C8H15NO6 in P21 by r2SCAN+rVV10 => mean Bader basin volume V_Bader of C 6.4 Å3, mean Bader basin volume V_Bader of H 5.0 Å3, mean Bader basin volume V_Bader of O 15.2 Å3, mean Bader basin volume V_Bader of N 13.2 Å3
CeZn2 in Imma by DFT-r2SCAN => mean Bader basin volume V_Bader of Ce 23.1 Å3, mean Bader basin volume V_Bader of Zn 20.2 Å3
MoCrPt14 in P4/mmm by DFT-r2SCAN => mean Bader basin volume V_Bader of Mo 11.8 Å3, mean Bader basin volume V_Bader of Cr 9.2 Å3, mean Bader basin volume V_Bader of Pt 15.8 Å3
AuO2Pd in P63/mmc by DFT-r2SCAN => mean Bader basin volume V_Bader of Pd 12.6 Å3, mean Bader basin volume V_Bader of Au 21.2 Å3, mean Bader basin volume V_Bader of O 10.2 Å3
CaMg3O10Si3 in P-1 by DFT-r2SCAN => mean Bader basin volume V_Bader of Ca 11.6 Å3, mean Bader basin volume V_Bader of Mg 4.6 Å3, mean Bader basin volume V_Bader of Si 2.8 Å3, mean Bader basin volume V_Bader of O 14.7 Å3
B4Ir4Sr in P42/n by DFT-r2SCAN => mean Bader basin volume V_Bader of Sr 16.2 Å3, mean Bader basin volume V_Bader of Ir 17.8 Å3, mean Bader basin volume V_Bader of B 7.5 Å3
C12H9Cl3N2Sn in P-1 by r2SCAN+rVV10 => mean Bader basin volume V_Bader of N 12.2 Å3, mean Bader basin volume V_Bader of H 6.6 Å3, mean Bader basin volume V_Bader of Sn 15.3 Å3, mean Bader basin volume V_Bader of C 10.8 Å3, mean Bader basin volume V_Bader of Cl 34.3 Å3
Ni8PtV2 in C2/m by DFT-r2SCAN => mean Bader basin volume V_Bader of V 9.0 Å3, mean Bader basin volume V_Bader of Ni 11.1 Å3, mean Bader basin volume V_Bader of Pt 17.0 Å3